Simulation summary

| Formula | Symmetry | System | Theory | Remark | Result |
|---|---|---|---|---|---|
| Ba3Mg2Cu2P4 | P-3m1 | on the lattice of Ba3Mg2Cu2As4 | r2SCAN | - | softest optical mode frequency at q = 0 (negative if unstable) 47.02 cm^-1 |
| CuOTeY | P4/nmm, #129 | - | r2SCAN | - | softest optical mode frequency at q = 0 (negative if unstable) 65.93 cm^-1 |
| β-OPb | - | -0.5% biaxial strain in the (100) plane | rVV10 | - | softest optical mode frequency at q = 0 (negative if unstable) 57.11 cm^-1 |
| RhTa2W | Fm-3m, #225 | - | PET-OMat-S (machine-learned potential) | - | softest optical mode frequency at q = 0 (negative if unstable) 143.8 cm^-1 |
| ordered Hg0.6Zn0.4S0.8Te0.2 | R3m, #160 | on the lattice of Cd3Zn2S4Te | PBEsol | - | softest optical mode frequency at q = 0 (negative if unstable) 19.60 cm^-1 |
| CdZn7S6Se2 | P3m1 | - | PET-OMAD-S (machine-learned potential) | - | softest optical mode frequency at q = 0 (negative if unstable) 27.48 cm^-1; κl,avg (300 K) 10.85 W/m·K; phonon thermal conductivity perpendicular to the c-axis at 300 K 11.86 W/m·K; c-axis component of the lattice thermal conductivity tensor at 300 K 8.815 W/m·K; mean κ_lat of the monoisotopic crystal at T = 300 K 11.37 W/m·K |
| B20 RuSi | - | +3% uniaxial strain along [001] | HSE06 | - | softest optical mode frequency at q = 0 (negative if unstable) 175.4 cm^-1 |
| K2OSe5Sn2 | P1, #1 | - | PBEsol | doubtful: it relaxed to a cell whose proportions differ from the given one's by over 8% | softest optical mode frequency at q = 0 (negative if unstable) 43.59 cm^-1; mean electronic dielectric constant ε∞ 6.169; orientationally averaged refractive index in the long-wavelength limit 2.484 |
| CuZr2 | C2/m, #12 | - | PBEsol | - | softest optical mode frequency at q = 0 (negative if unstable) 92.50 cm^-1 |
| In3PdPt2Zn3Zr3 | Imm2, #44 | at 10 GPa | PBEsol | - | softest optical mode frequency at q = 0 (negative if unstable) 37.20 cm^-1 |
| PtTiNb2S8 | P3m1 | -1.2% biaxial strain in the (0001) plane | rVV10 | - | softest optical mode frequency at q = 0 (negative if unstable) 21.00 cm^-1 |
| AlAs4GaIn4P2 | Cm, #8 | - | PBEsol | - | softest optical mode frequency at q = 0 (negative if unstable) 41.13 cm^-1 |
| MgAl2TiO6 | R3 | -3.6% uniaxial strain along [0001], other dimensions held | HSE06 | - | softest optical mode frequency at q = 0 (negative if unstable) 268.9 cm^-1 |
| Pt6TiZn | P4/mmm, #123 | - | HSE06 | - | softest optical mode frequency at q = 0 (negative if unstable) 86.50 cm^-1 |
| Ge2NiPd2Ru | P-4m2, #115 | +1.5% uniaxial strain along [001], other dimensions held | HSE06 | - | softest optical mode frequency at q = 0 (negative if unstable) 77.53 cm^-1 |
| AlCuMg | Cmcm, #63 | - | EAM (force field) | - | softest optical mode frequency at q = 0 (negative if unstable) 69.10 cm^-1 |